orthorhombic palladium sulfide (Pd3S) in #63, crystal structure from r²SCAN, cell edges b, c, a in order of increasing length | HSE06 | ballistic-limit conductance per cross-sectional area, current crossing the (111) plane 0.245 ×10¹⁵ S/m²
cubic Laves phase Rh2La, at the r2SCAN equilibrium geometry | HSE06 | ballistic-limit conductance per cross-sectional area, current crossing the (001) plane 0.436 ×10¹⁵ S/m² | ballistic-limit conductance per cross-sectional area, current crossing the (110) plane 0.408 ×10¹⁵ S/m² | ballistic-limit conductance per cross-sectional area, current crossing the (111) plane 0.408 ×10¹⁵ S/m²
MoSi2-type Hf2Cu in I4/mmm, r2SCAN structure | PBEsol | ballistic-limit conductance per cross-sectional area, current crossing the (001) plane 0.353 ×10¹⁵ S/m² | ballistic-limit conductance per cross-sectional area, current crossing the (100) plane 0.471 ×10¹⁵ S/m² | ballistic-limit conductance per cross-sectional area, current crossing the (110) plane 0.459 ×10¹⁵ S/m² | ballistic-limit conductance per cross-sectional area, current crossing the (101) plane 0.462 ×10¹⁵ S/m² | ballistic-limit conductance per cross-sectional area, current crossing the (111) plane 0.458 ×10¹⁵ S/m²
orthorhombic Rb-Hg compound RbHg2 in #74, r2SCAN-relaxed structure, a < b < c | LAK | ballistic-limit conductance per cross-sectional area, current crossing the (111) plane 0.352 ×10¹⁵ S/m²